Computed values

Calculations on Sn₂TeSe (Pmc2₁) with the RPA on parting layers (on PBEsol's orbitals, with r2SCAN+rVV10's spacing and relaxation) yield a RPA interlayer binding energy of 29.2 meV/Å^2.